Simulation summary

r2SCAN + spin-orbit coupling run on monoclinic scandium cobalt silicide (Sc2Co2Si) (C2/c) finished: magnetocrystalline anisotropy constant = 0.027 MJ/m³, MAE = 0.0063 meV per magnetic atom
r2SCAN + spin-orbit coupling run on Cr5Ir (P4/mmm) finished: magnetocrystalline anisotropy constant = -6.02 MJ/m³, MAE = -0.59 meV per magnetic atom